Compound	System	Functional	Remark	log10 of the surface reaction rate constant relative to the adsorbed state, k in s⁻¹, T = 250 °C
a-SiO₂ slab with 4.1 surface OH per nm²	reaction O-[C3H9Si]* + AlMe2(OiPr) → O-AlMe(OiPr)* + [C3H9Si]Me (AlMe2(OiPr) = isopropoxodimethylaluminium) at a full inhibitor layer of (dimethylamino)trimethylsilane (bound by SiMe3(NMe2) + H* → SiC3H9* + C2H7N; 2.8 per nm²), at a gas pressure of 10 Pa, in a 1.45 nm² simulation cell	transition-state theory on rev-vdW-DF2//r²SCAN+rVV10	not checked against measurements; one patch of a glass that a learned potential made; the slab has a lower form; with estimated vibrations	-6.1